Simulation summary

compound, symmetry, system, method, B-As bond length (most elongated bond) at an average linear strain of 10% [Å], B-As bond length (most elongated bond) at an average linear strain of 12% [Å], B-As bond length (most elongated bond) at an average linear strain of 14% [Å], B-As bond length (most elongated bond) at an average linear strain of 16% [Å], B-As bond length (most elongated bond) at an average linear strain of 18% [Å], B-As bond length (most elongated bond) at an average linear strain of 20% [Å]
BAs, F-43m, in hydrostatic tension, r2SCAN, 2.280, 2.321, 2.363, 2.404, 2.445, 2.487